First-principles data

Mg2PdPt (Cmmm, no. 65) by r2SCAN -> width of the hyperbolic region 0.00 eV, average interband contribution to Im(ε) in the 800–2500 nm range 26
BaNi3Ag2 (P6/mmm, no. 191) by r2SCAN -> width of the hyperbolic region 0.00 eV, average interband contribution to Im(ε) in the 800–2500 nm range 31
Pd2IrSe6 (C2/m, no. 12) by r2SCAN+rVV10 -> width of the hyperbolic region 0.00 eV, average interband contribution to Im(ε) in the 800–2500 nm range 38
UZrRh6 (P4/mmm, no. 123) by r2SCAN -> width of the hyperbolic region 0.00 eV, average interband contribution to Im(ε) in the 800–2500 nm range 43
Y3Rh5B2 (P4/mbm, no. 127) by r2SCAN -> width of the hyperbolic region 0.00 eV, average interband contribution to Im(ε) in the 800–2500 nm range 33
Sr4PtAsO (I4mm) by r2SCAN+rVV10 -> width of the hyperbolic region 0.30 eV, average interband contribution to Im(ε) in the 800–2500 nm range 4.0
PdPt4Ag4 (I4/mmm, no. 139) by r2SCAN -> width of the hyperbolic region 0.00 eV, average interband contribution to Im(ε) in the 800–2500 nm range 37
MgTiPd6 (P4/mmm, no. 123) by r2SCAN -> width of the hyperbolic region 0.00 eV, average interband contribution to Im(ε) in the 800–2500 nm range 26
Ag6ZnGa5 (C2/m) by r2SCAN -> width of the hyperbolic region 0.00 eV, average interband contribution to Im(ε) in the 800–2500 nm range 46
Y2CuZn5 (Cmcm, no. 63) by r2SCAN -> width of the hyperbolic region 0.00 eV, average interband contribution to Im(ε) in the 800–2500 nm range 55
Y2RhPd (P4/mmm, no. 123) by r2SCAN -> width of the hyperbolic region 0.00 eV, average interband contribution to Im(ε) in the 800–2500 nm range 22
Ta5Cu (Cmmm, no. 65) by r2SCAN -> width of the hyperbolic region 0.00 eV, average interband contribution to Im(ε) in the 800–2500 nm range 52
PtIn (P63/mmc, no. 194) by r2SCAN -> width of the hyperbolic region 0.00 eV, average interband contribution to Im(ε) in the 800–2500 nm range 11
BaAu2ZnSn (I-4m2) by r2SCAN -> width of the hyperbolic region 0.00 eV, average interband contribution to Im(ε) in the 800–2500 nm range 33
La2RhBi4 (P-4m2, no. 115) by r2SCAN+rVV10 -> width of the hyperbolic region 0.00 eV, average interband contribution to Im(ε) in the 800–2500 nm range 42
Ti5Au2Si2 (Cmce, no. 64) by r2SCAN -> width of the hyperbolic region 0.00 eV, average interband contribution to Im(ε) in the 800–2500 nm range 45
Ca3Ir2B (C2/c) by r2SCAN -> width of the hyperbolic region 0.00 eV, average interband contribution to Im(ε) in the 800–2500 nm range 23
SrRh2Zn2 (I4/mmm, no. 139) by r2SCAN -> width of the hyperbolic region 0.00 eV, average interband contribution to Im(ε) in the 800–2500 nm range 28
Sr3Ag2Ga7 (R-3m) by r2SCAN -> width of the hyperbolic region 0.00 eV, average interband contribution to Im(ε) in the 800–2500 nm range 45
NiAuGe2 (P-3m1, no. 164) by r2SCAN -> width of the hyperbolic region 0.00 eV, average interband contribution to Im(ε) in the 800–2500 nm range 40
HfZrCu2 (P4/mmm) by r2SCAN -> width of the hyperbolic region 0.00 eV, average interband contribution to Im(ε) in the 800–2500 nm range 39
NiPtP (P21/m) by r2SCAN -> width of the hyperbolic region 0.00 eV, average interband contribution to Im(ε) in the 800–2500 nm range 36
Mg2HfZr9 (P4/mmm, no. 123) by r2SCAN -> width of the hyperbolic region 0.00 eV, average interband contribution to Im(ε) in the 800–2500 nm range 58
Ca2ScPd3 (P4/mmm, no. 123) by r2SCAN -> width of the hyperbolic region 0.00 eV, average interband contribution to Im(ε) in the 800–2500 nm range 35